First-principles data

r2SCAN+rVV10 predicts that SbSnTi [Fddd] has a magnetic moment of 0.00 μ_B/atom. r2SCAN+rVV10 gives Hf3SnO8 [P-1] a volume per atom of 11.5 A^3/atom. r2SCAN+U+rVV10 predicts that O4SnV [I41md] has a G of 105 GPa and a modulus of elasticity in tension of 273 GPa. DFT (r2SCAN) predicts that Ti4SnSi7 [P-1] has a surface energy of the most stable facet and termination of 0.95 J/m² and a Φ (lowest-energy face, lowest-energy termination) of 4.45 eV. r2SCAN+rVV10 predicts that ZrNbGa [I4/mmm] has a magnetic moment of 0.00 μ_B/atom. DFT (r2SCAN) predicts that G-phase Al12Mn(111) surface has a work function Φ of 4.26 eV. DFT (r2SCAN) gives the (10-1) surface of La2(CN2)3 [C2/c] a specific surface energy of 0.65 J/m². hybrid DFT (HSE06) predicts that LaLuO3 [Pnma] has a heat of formation of -3.60 eV per atom. r2SCAN+rVV10 gives the (101) surface of HgCd2S3 [Cc] a specific surface energy of 0.51 J/m². r2SCAN+rVV10 gives AgAl2CuTe4 [I-4] a volume per atom of 28.6 A^3/atom. DFT (r2SCAN) predicts that Hf3Rh4(07-72) surface [R-3] has a specific surface energy of 2.09 J/m². DFT (r2SCAN) predicts that La2Pt3Si(110) surface [Pmm2] has a specific surface energy of 1.07 J/m². DFT (r2SCAN) gives FeGeMn2(110) surface [F-43m] an adsorption energy of intact NH3 (r²SCAN) of -0.86 eV. DFT (r2SCAN) predicts that DyRu2P2 [I4/mmm] has a heat of formation of -1.15 eV per atom. DFT (r2SCAN) predicts that CuSY2(101) surface [Cmcm] has a work function Φ of 2.95 eV. r2SCAN+U gives O5Ti2V [Cmcm] (remark: the magnetic order is undecided) a maximum on-site magnetic moment of 1.78 μB and an energy of the lowest non-ferromagnetic order relative to the ferromagnetic state of 4 meV per magnetic atom.